First-principles data

When MgPd₃Cu₂ [P-3m1, trigonal] ((10-10) biaxial strain, ε = +4.5%) is calculated with r²SCAN-L, the reflectance at 589 nm is 59.15 %, the n at 589 nm is 2.278, the extinction coefficient κ (λ = 589 nm) is 3.400, the n at 193 nm is 1.063 and the extinction coefficient κ (λ = 193 nm) is 1.281.

We ran hybrid DFT (HSE06) on AgZn₂GaO₄ [C2, monoclinic] and found that its reflectance at 589 nm is 12.03 %, its n at 589 nm is 2.025, its extinction coefficient κ (λ = 589 nm) is 0.238, its n at 193 nm is 1.987 and its extinction coefficient κ (λ = 193 nm) is 0.428.